H2O* → OH* + H* on Ru(0001) precovered with 0.6 cymene nm⁻², 1.59 nm² cell, cymene: p-cymene; optB88-vdW//rev-vdW-DF2 (remark: not checked against measurements); reaction energy (each species adsorbed separately): -0.46 eV
reaction Hf(CH3O)(MeCp)2(CH3)* + H* → Hf(CH3O)(MeCp)(CH3)* + MeCpH* on Si-terminated HfSi(210) (axes b < c < a), MeCpH: 1-methylcyclopentadiene; optB88-vdW//rev-vdW-DF2 (remark: this method puts whole depositions too far uphill); reaction energy (each species adsorbed separately): -0.39 eV
reaction Ru(Me-amd)(CO)2* → Ru(CO)2* + Me-amd* on Al/Ru-terminated RuAl(110), Me-amd: N,N'-dimethylacetamidinate; optB88-vdW//rev-vdW-DF2 (remark: this method puts whole depositions too far uphill); reaction energy (each species adsorbed separately): 0.11 eV
reaction Al(CH3O)I* → AlI* + CH3O* on Al-terminated D0₂₃-ZrAl3(110); rev-vdW-DF2 (remark: this method puts whole depositions too far uphill); reaction energy (each species adsorbed separately): 0.30 eV
the reaction AlH3* → AlH2* + H* on Al-terminated NiAl(100); rev-vdW-DF2 (remark: this method puts whole depositions too far uphill); reaction energy (each species adsorbed separately): -0.01 eV
Ni(CO)2_ad → Ni(CO)_ad + CO_ad on Ni-precovered NiSi2(111) (Si-term., 15.6 Ni_ad/nm²), simulation cell of 1.15 nm² in the surface plane; RPBE//rev-vdW-DF2 (remark: this method puts whole depositions too far uphill); reaction energy (each species adsorbed separately): 0.03 eV
InGaZnO4 glass, reaction Zn-O + HBr → Zn-Br + H-O of one molecule with one Zn-O bond, for one 2.05 Å bond chosen for a low-energy transition state, attacked Zn bonded to 4 O, leaving O bonded to 2 Ga and 2 Zn at 99°, 113° and 126° to that bond; r²SCAN on r²SCAN+rVV10 geometries (remark: the same calculation in r2SCAN+rVV10 missed its lab check on reaction energies; a learned potential made the glass; other bonds change too; the search is unsure in glasses with a metal; the molecule falls apart with no barrier); reaction energy (from the free gas and the empty glass, negative if favourable): 0.28 eV
surface dissociation step SiHF3* + * → SiHF2* + F* on Co/Si-terminated CoSi2(110); r²SCAN+rVV10//rev-vdW-DF2 (remark: not checked against measurements); reaction energy (each species adsorbed separately): -0.59 eV